First-principles data

[r2SCAN] ordered CaSiAs1.5P0.5 (101) (C2): E_surf = 0.7 J/m2